At the HSE06 level, ZrMnGe$_{2}$ in P4/nmm shows a net spin moment of 0.95 μB per atom. At the r2SCAN+SOC level, the (100) surface plane of La$_{2}$Sc$_{2}$Ge$_{2}$N in I4/mmm (t$_{film}$ = 10.9 Å) (remark: doubtful: it includes the strain energy of another functional's geometry) shows a surface energy of 1.37 J m-2. According to PBEsol, the (11-20) surface of LaRhGa in P63/mmc (6.5 Å film) (remark: doubtful: the cell's symmetry or starting geometry may have kept it from a lower structure) has an E$_{vac}$ − E$_{F}$ of 3.53 eV. According to TPSS, the Li$_\text{i}^{×}$ defect in LaZr$_{2}$NbO$_{8}$ in I$\bar{4}$ (supercell of 24 atoms) has a net magnetic moment of the simulation cell (spin only) of 1 μ_B and a largest local magnetic moment (spin contribution) of 0.300 μ_B. At the LDA level, TiPtAg in P2/m shows a net spin moment of 0.14 μB per atom. At the PBEsol level, the S$_\text{N}$ defect (site 1 of 4) in ordered Hf$_{0.125}$Zr$_{0.875}$N in P$\bar{6}$m2 (12.5% S substitution) shows a density of states within about 0.4 eV of the Fermi energy of 0.317 states/eV per atom. At the r2SCAN level, the V$_\text{Cl}^{×}$ defect in a sheet of RuTlOCl$_{4}$ (supercell of 28 atoms) shows a thickness d from the bottommost to the topmost atom of 3.501 Å, a mean outward relaxation of the nearest neighbours around the defect of 0.223 Å and a displacement d$_{max}$ of the most displaced host atom of 0.238 Å. At the WC level, Ru$_{3}$CuAl$_{2}$ in P$\bar{3}$m1 (remark: doubtful: it includes the strain energy of another functional's geometry) shows a ΔH$_{f}$ of -0.24 eV/atom. At the r2SCAN level, Al$_{4}$GaN$_{3}$As$_{2}$ in P1 (remark: doubtful) shows a hole effective mass (harmonic mean over directions) of 1.477 m_e. At the LDA level, the (100) surface plane of Pb$_{4}$SnS$_{5}$ in I4/m (t$_{film}$ = 9.3 Å) (remark: doubtful: the cells may differ in a second way, such as a distortion that only some of them made, so their differences needn't come from the stated change) shows an ionization potential (IP) of 4.80 eV. At the SevenNet-l3i5 (machine-learned potential) level, Ni$_{4}$Fe$_{4}$CoPd$_{5}$ in Pm shows a transverse elastic wave velocity in the polycrystal of 2.390 km/s and a Debye temperature (elastic) of 341.0 K. At the r2SCAN level, VCrMoMn$_{3}$ in I4/mmm (remark: doubtful: the cells may be in different spin or electronic states, so their differences needn't come from the stated change) shows a density of states within about 0.4 eV of the Fermi energy of 0.750 states/eV per atom.